According to SCAN+rVV10, Ta2CrS6 [No. 162] has a net magnetic moment μ of 0.22 μB per atom.